First-principles data

r2SCAN+rVV10 gives the ligand transfer F* + Si(CH3)3(NMe2) → NMe2* + SiF(CH3)3, which hands NMe2 to a top Hf atom (originally bonded to 5 F and 1 O) on F-covered amorphous HfO2 (6.7 F atoms/nm²) (1.19 nm² slab cell) (remark: one patch of a glass that a learned potential made; the surface is metastable, as it has a lower form) an interatomic N-Hf distance in the activated complex (bond made by the reaction) of 2.16 Å, an interatomic Si-F distance in the activated complex (bond made by the reaction) of 1.77 Å, a r(Si-N) at the TS, bond broken of 2.51 Å, a r(F-Hf) at the TS, bond broken of 2.13 Å and a ν_imag of the transition state (lower bound) of 122 cm^-1.